compound, space group, functional, energy of formation [eV/atom]
Ti3SnN2, P63/mmc, r2SCAN, -1.40
Na2LiHgBr5, Cmc21, r2SCAN+rVV10, -1.32
LaYGa6, P-6m2, r2SCAN, -0.60
NaTlUCl6, P-31c, r2SCAN+U, -1.91